Calculated properties

Q: What does DFT (PBEsol) give for Ni4Au3 in I4/mmm (no spin)?
A: The volume is 13.2 Å³/atom.

Task: estimate the SG4 result for Rb2AsGeH in P21/m (remark: doubtful: the gap is so narrow that the bands may be inverted).
Answer: hole mass (harmonic mean over directions) 0.277 m_e

Q: What does r2SCAN+rVV10 give for Pb2ZrTiO6 in Pmm2 (remark: doubtful)?
A: The hole mass (harmonic mean over directions) is 0.537 m_e.

Q: What does r2SCAN meta-GGA give for Ti2TaMoNi2 in P4mm?
A: The lowest optical phonon at the zone centre (negative if imaginary) is 53.74 cm⁻¹.

Task: estimate the r2SCAN meta-GGA result for Co6SiGe3 in Cm (-2.4% uniaxial strain along [001]).
Answer: energy relative to the unstrained cell 5.867 meV/atom and uniaxial stress, positive in tension -6.400 GPa

Task: estimate the PET-OMat-S (machine-learned potential) result for Ga4AlBP6 in P3m1.
Answer: volume 19.3 Å³/atom

Q: What does r2SCAN meta-GGA give for Cd3Mg3S2Se4 in P3m1 (-2% uniaxial strain along [11-20])?
A: The mean electron mass is 0.19 m_e.

Task: estimate the optB86b-vdW result for C20H19NO4 in P-1 (-1.2% biaxial strain in the (010) plane).
Answer: theoretical smallest direct gap 1.956 eV

Q: What does DFT (PBEsol) give for TiCo3Ni5 in Imm2?
A: The volume is 10.8 Å³/atom.

Task: estimate the PET-OMAD-S (machine-learned potential) result for CaLi2Al in P63/mmc (remark: without LO-TO splitting).
Answer: top optical phonon 360 cm-1

Q: What does PBEsol+U give for wurtz-stannite Cu2FeSiS4 (spins up-down-up-down)?
A: The net moment is 0.00 μB/atom.

Q: What does DFT (PBEsol) give for PdAu2CuIn2 in P3m1?
A: The energy of formation is -0.20 eV/atom.